Simulation summary

compound  case  functional  remark  electric quadrupole coupling constant C_Q of the O-17 nucleus [MHz]
amorphous In-Zn oxide (In:Zn = 1:3)  O atom (bonded to 2 In and 2 Zn at 2.04 to 2.21 Å), defect-free, quenched sample 2  LAK on r2SCAN geometries  such values missed their lab check; a learned potential made the glass; the sign means little, as η is near 1  -2.66
non-crystalline InGaZnO4  O atom (bonded to 1 In, 1 Ga and 2 Zn; 2.55 Å from the defect) at an O vacancy (charge +2; the missing O was bonded to 2 In and 2 Zn; nearest metals Zn at 2.0 Å, In at 2.2 Å, In at 2.5 Å, Zn at 2.6 Å and Ga at 3.1 Å)  HSE06 on r2SCAN geometries  such values missed their lab check; a learned potential made the glass; includes a lasting rearrangement of the glass  1.33